DFT results

copper (space group Fm-3m), interstitial-interstitial B–C complex, supercell: 108 sites, separation: 2.87 Å, shared host neighbors: 2, Cu neighbors: 6 for B, 6 for C by r²SCAN (remark: not checked against measurements; the lone B has another site of nearly the same energy) -> binding energy (positive if they attract) -0.216 eV